InCuAu4 [Cmmm, orthorhombic]
functional: hybrid DFT (HSE06)
theoretical band gap: 0.00 eV

Pt4CoNi [P4/nmm]
functional: hybrid DFT (HSE06)
theoretical band gap: 0.00 eV

In8BiSb [P-3m1], 2 + 2 superlattice
functional: hybrid DFT (HSE06)
theoretical band gap: 0.00 eV

IrCoLiSi [F-43m, cubic], superlattice, 1/1 stacking
functional: HSE12s
theoretical band gap: 0.00 eV